Computed values

Q: What does r2SCAN give for an O atom (bonded to 2 Ga and 1 Zn; 2.99 Å from the defect) at an O vacancy holding two H (charge 0; as two H on metals; the missing O was bonded to 1 In, 1 Ga and 1 Zn; nearest metals Zn at 2.1 Å, In at 2.1 Å, Zn at 2.7 Å, Ga at 3.0 Å and Ga at 3.1 Å) in amorphous InGaZnO<sub>4</sub> generated with a cooling rate of 3 K/ps (remark: such values missed their lab check; a learned potential made the glass)?
A: The NQCC C_Q for ¹⁷O is -5.05 MHz and the η<sub>Q</sub> is 0.85.